{"compound": "amorphous indium gallium oxide with an atomic In:Ga ratio of 2:1", "system": "Ga atom (bonded to 5 O at 1.86 to 2.08 Å) (the lower in coupling of 2 such), defect-free, melt-quenched sample 4", "method": "LAK on r2SCAN geometries", "remark": "such values missed their lab check; a learned potential made the glass", "⁷¹Ga quadrupolar coupling constant C_Q [MHz]": -25.4}
{"compound": "amorphous gallium zinc oxide with an atomic Ga:Zn ratio of 5:1", "system": "Ga atom (bonded to 4 O; 3.12 Å from the defect) at an O vacancy holding one H (charge +1; as H on metal; the missing O was bonded to 3 Ga; nearest metals Ga at 1.8 Å, Ga at 2.3 Å, Ga at 3.1 Å, Zn at 3.1 Å and Ga at 3.5 Å)", "method": "r2SCAN meta-GGA", "remark": "such values missed their lab check; a learned potential made the glass", "⁷¹Ga quadrupolar coupling constant C_Q [MHz]": 35.3, "electric field gradient asymmetry parameter": 0.22}